Calculated properties

According to HSE06 ΔSCF on r2SCAN+rVV10 geometries, a C atom (in a molecule with no bond to the surface; bonded to 2 H, N and C) of intact adsorbed HNEtMe on α-cristobalite SiO2(101) with 4.9 Q³ silanols/nm² (coverage = 0.61/nm2) (remark: not checked against measurements; at best metastable, as a reacted form is lower) has a core-level C 1s binding-energy shift (relative to C bonded to 2 H, N and C in gaseous HNEtMe) of 0.31 eV.